Computed values

ZnS, film with its surfaces parallel to the (110) planes, approx. thickness 10 Å, Se instead of the outermost S by DFT-PBE => E_vac − E_CBM 3.51 eV
Ti2GeSi3 (space group C2), (100) surface, 6.3 Å thin film by DFT (r2SCAN) => electronic density of states near the Fermi level (within about 0.2 eV) 0.576 states/eV per atom